At the DFT (PBEsol) level, NaIn2Br3 [Immm, orthorhombic] shows a mh* (harmonic average over directions) of 0.514 m₀.
At the r2SCAN meta-GGA level, Mg2GeO4 [Fd-3m, cubic] (external pressure of 2.5 GPa) (remark: doubtful) shows a mh* (harmonic average over directions) of 0.952 m₀.